Calculated properties

Within r²SCAN, the (001) surface of IrPTe [P213] (12.0 Å film) is found to have an ionization energy of 5.05 eV.
Al5Ga3P2Sb6 [Pm, monoclinic] was studied in PET-OMat-S (machine-learned potential), where its speed of sound (longitudinal, polycrystalline) equals 4.641 km s⁻¹, its transverse elastic wave velocity in the polycrystal equals 2.647 km s⁻¹ and its θ_D from elastic constants equals 289.2 K.